Simulation summary

HgP2 (Pna21, orthorhombic), (100) surface, 4.9-Å-thick slab; DFT-LDA (remark: doubtful: it includes the strain energy of another functional's geometry); surface energy γ 0.60 J/m2
Ag2Zn3Ga2 (C2/m), (001) surface, 19.6 Å film; GAM (remark: doubtful: it includes the strain energy of another functional's geometry); surface energy γ 0.68 J/m2
Cs2NH5 (Cm, monoclinic), (010) surface, 6.6-Å-thick slab; r2SCAN meta-GGA; surface energy γ 0.17 J/m2
SrCaMgAsSb (Cmc21), (110) surface, 8.7 Å film; PET-OMAD-S (machine-learned potential); surface energy γ 0.84 J/m2
LiLuTe2 (R-3m, rhombohedral), (11-20) surface, 6.3-Å-thick slab; mBEEF (remark: doubtful: it includes the strain energy of another functional's geometry); surface energy γ 0.67 J/m2
CrIr2Pd (R-3m, rhombohedral), (11-20) surface, 13.4-Å-thick slab; DFT (PBEsol); surface energy γ 2.92 J/m2
Cd2Mn3O8 (C2/m, monoclinic), (110) surface, 15.1-Å-thick slab; PET-OMat-S (machine-learned potential) (remark: not the ground state); surface energy γ 1.00 J/m2
TaW5Mo4 (P4/mmm, tetragonal), (110) surface, 6.7-Å-thick slab; r2SCAN meta-GGA; surface energy γ 3.38 J/m2